Simulation summary

compound; symmetry; system; method; remark; result
α-Al2O3; R-3c, no. 167; pair made of a Ge-for-Al substitution and a Ca-for-Al substitution (Ge_Al–Ca_Al), charge +2, spin 1, about C1 symmetry, nucleus: O with 4 Al at 1.88 to 2.15 Å and 1 O at 2.13 Å, 7.14 Å from the atom with the most spin; PBEsol on HSE06 geometries; -; "isotropic ¹⁷O hyperfine coupling a -17.2 MHz; axial ¹⁷O hyperfine coupling b (A∥ = a + 2b) -31.4 MHz; quadrupole coupling eQVzz/h of ¹⁷O -6.06 MHz; net spin on the atom (in its Voronoi cell) 0.391 electrons"
zircon (ZrSiO4); -; pair made of interstitial H and an Al-for-Si substitution (H_i–Al_Si), charge -1, spin 1/2, about C1 symmetry, nucleus: O with 1 Si at 1.61 Å and 2 Zr at 2.21 to 2.22 Å, 2.22 Å from the atom with the most spin; PBEsol on HSE06 geometries; this charge is never the stable one; "isotropic ¹⁷O hyperfine coupling a 5.39 MHz; axial ¹⁷O hyperfine coupling b (A∥ = a + 2b) -0.41 MHz; net spin on the atom (in its Voronoi cell) 0.021 electrons"
hafnon (HfSiO4); -; pair made of a Ti-for-Hf substitution and a P-for-Si substitution (Ti_Hf–P_Si), charge 0, spin 1/2, about C2v symmetry, nucleus: O with 1 Si at 1.63 Å, 1 Ti at 2.09 Å and 1 Hf at 2.21 Å, 2.09 Å from the atom with the most spin, mean of 2 alike; r2SCAN on HSE06 geometries; in a test radical the isotropic part was over 25% off the all-electron value; "isotropic ¹⁷O hyperfine coupling a 2.46 MHz; axial ¹⁷O hyperfine coupling b (A∥ = a + 2b) -1.22 MHz"
tetragonal SrTiO3; I4/mcm; Co on Ti's site, charge 0, spin 1/2, about C1 symmetry, nucleus: O with 1 Co at 1.82 Å, 1 Ti at 2.16 Å and 4 Sr at 2.67 to 2.74 Å, 1.82 Å from the atom with the most spin; DD-PBE0 on HSE06 geometries; some of the distortion may be the host's own; "isotropic ¹⁷O hyperfine coupling a -6.78 MHz; axial ¹⁷O hyperfine coupling b (A∥ = a + 2b) -17.7 MHz; quadrupole coupling eQVzz/h of ¹⁷O -7.61 MHz; net spin on the atom (in its Voronoi cell) 0.067 electrons"